Within HSE12s, In5PBi2Sb2 (space group R3m, no. 160) is found to have a computed band gap of 0.00 eV.
TaV2MoO6 (space group R3) (at 7.5 GPa) was studied in vdW-DF-cx (remark: doubtful: it relaxed to a cell whose proportions differ from the given one's by over 8%), where its computed band gap equals 0.00 eV.